We ran PBEsol+SOC on hexagonal CsMnBr3 (cesium manganese tribromide) [No. 194] (remark: not the ground state) and found that its magnetic moment is 1.0 μB/atom.
We ran HSE03 on the (11-20) surface of Pt3Ni [R-3m] (5.4 Å film) (remark: doubtful: it includes the strain energy of another functional's geometry) and found that its surface energy is 2.2 J/m2.
We ran DFT-HSE06 on an ultrathin sheet of In2SSeTe (remark: doubtful) and found that its electron affinity is 5.4 eV.
We ran DFT-PBEsol on a neutral N interstitial in Y3PdAuAgIn3 [P3] (27-atom cell) and found that its density of states within about 0.4 eV of the Fermi level is 0.435 states/eV per atom.
When a sheet of PtSSe [C2/m] (4 layers) is calculated with BEEF-vdW, the electron affinity is 5.0 eV.
We ran DFT-PBEsol on the point defect In_Al (next to 4 Al and 12 Fe) in trigonal ScFe8Al3 [No. 156] (1 in 9) and found that its density of states within about 0.4 eV of the Fermi level is 1.080 states/eV per atom, its spin polarisation near the Fermi level is -0.15 %, its net spin moment of the cell is 25.11 μB and its largest spin moment on one atom is 1.389 μB.
When the neutral point defect Vac_Be (11-fold site) in tetragonal Be4B (tetraberyllium boride) [No. 129] (40-atom cell) is calculated with LAK, the density of states within about 0.4 eV of the Fermi level is 0.102 states/eV per atom.
We ran DFT-r2SCAN on tetragonal Ta3Ru2Al(1 1 0) surface [No. 123] (4.2 Å film) and found that its surface energy is 2.4 J/m2.
When trigonal BaCaZn2Sn2 [No. 164] is calculated with OFR2, the density of states within about 0.4 eV of the Fermi level is 0.232 states/eV per atom.
When the (001) surface of Ba3Sr [Cmcm] (6.8 Å film) is calculated with DFT-HSE06, the computed band gap is 0.0 eV.
When orthorhombic Al3InPAsSb2 [No. 38] is calculated with DFT-r2SCAN, the mean distance from In to its 4 nearest neighbours is 2.676 Å.
When tetragonal BaMg2AuAg(1 0 0) surface [No. 107] (6.7 Å film) is calculated with DFT (LDA), the density of states within about 0.2 eV of the Fermi level is 0.483 states/eV per atom.
When tetragonal YNbO4 (yttrium orthoniobate) [No. 141] is calculated with SevenNet-0 (machine-learned potential), the shear modulus (Hill average) is 22.17 GPa, the Young's modulus (Hill average) is 62.70 GPa, the elastic constant C11 is 202.3 GPa, the elastic constant C12 is 80.79 GPa, the elastic constant C13 is 75.83 GPa and the elastic constant C33 is 220.5 GPa.
When the point defect Mn_Nb in L12 NbRu3 [No. 221] (1 in 8) is calculated with DFT-r2SCAN, the lattice constant a is 3.861 Å, the mean distance from the doped site to its 12 nearest neighbours is 2.674 Å and the change in volume per atom is -0.804 %.
When double perovskite Ca2CoTeO6(0 1 0) surface (5.6 Å film) is calculated with DFT-r2SCAN, the largest spin moment on one atom is 2.625 μB.
We ran HSE12s on α-molybdenum diboride [No. 191] and found that its density of states within about 0.4 eV of the Fermi level is 0.422 states/eV per atom.
We ran DFT (LDA) on the (110) surface of TiRu2Ge [Fm-3m] (10.6 Å film) (remark: doubtful: it includes the strain energy of another functional's geometry) and found that its surface energy is 2.6 J/m2.
We ran MACE-MPA-0 (machine-learned potential) on hexagonal V2W [No. 194] and found that its elastic constant C44 is 70.31 GPa, its Poisson's ratio (Hill average) is 0.333, its longitudinal speed of sound in a polycrystal is 5.340 km/s, its transverse speed of sound in a polycrystal is 2.671 km/s and its elastic Debye temperature is 368.0 K.
We ran DFT-r2SCAN on the neutral point defect P_N (site 2 of 4) in trigonal GaAl5N4P2 [No. 156] (36-atom cell) and found that its mean outward shift of the defect site's first shell of neighbours is 0.318 Å and its largest shift of a host atom is 0.340 Å.
When the point defect Te_Se in triclinic Na2H4NiSe2O10 [No. 2] (1 in 4) is calculated with DFT-PBEsol (remark: doubtful: the cell isn't fully relaxed), the computed widest gap near the Fermi level is 1.297 eV and the computed gap between filled and empty levels is 1.297 eV.
We ran DFT-r2SCAN on tetragonal PdCuSn(0 0 1) surface [No. 139] (13.5 Å film) and found that its work function is 4.6 eV.
We ran DFT (LDA) on a (010) slab of CaZr5N6 (about 15 Å thick ({110} on the underlying cubic axes), with As for the outermost N) and found that its work function is 4.7 eV.
We ran PBEsol+DMFT on monoclinic Ag2Cu2TeO6(0 1 0) surface [No. 12] (4.4 Å film) (remark: not the ground state) and found that its largest lasting moment of a d shell in the paramagnet is 0.908 μB and its largest instantaneous moment of a d shell is 0.970 μB.
We ran DFT-PBEsol on tetragonal Ta3Ag2 [No. 139] and found that its lowest optical phonon at the zone centre (negative if imaginary) is 100.9 cm⁻¹.
We ran DFT-HSE06 on the neutral point defect Si_Ge in orthorhombic Si2GeSn [No. 24] (32-atom cell, from the pure elements) (remark: doubtful: it includes the strain energy of another functional's geometry) and found that its formation energy is 0.1 eV.
When the point defect Zn_Ga in orthorhombic Ba2InGaO5 [No. 46] (1 in 4) is calculated with DD-RSH-CAM (remark: doubtful: the cells may be in different spin or electronic states, so their differences needn't come from the stated change), the computed widest gap near the Fermi level is 3.692 eV, the computed gap between filled and empty levels is 0.000 eV, the net spin moment of the cell is 0.500 μB and the largest spin moment on one atom is 0.204 μB.
When monoclinic Zr5S2(0 0 1) surface [No. 15] (12.7 Å film) is calculated with DFT-PBEsol, the computed band gap is 0.0 eV.
When orthorhombic In2Ga2PAs3 [No. 42] is calculated with DFT (LDA), the computed gap between filled and empty levels is 0.061 eV.
When trigonal SrFeO6I(11-20) surface [No. 149] (5.2 Å film) is calculated with DFT-r2SCAN (remark: not the ground state; doubtful: two programs disagree under PBEsol), the magnetic moment is 0.3 μB/atom.
We ran DFT-PBEsol on triclinic Li6TaNb4VCo6Al6 [No. 1] and found that its formation energy is -0.2 eV/atom.
We ran BEEF-vdW on Na substituting for Zn in ilmenite-type ZnSnO3 [R-3] (1 in 8) (remark: doubtful: it includes the strain energy of another functional's geometry) and found that its substitution energy is 1.2 eV.
We ran DFT-r2SCAN on orthorhombic HfNbZr2Ti4As4 [No. 38] and found that its mean distance from Nb to its 5 nearest neighbours is 2.754 Å.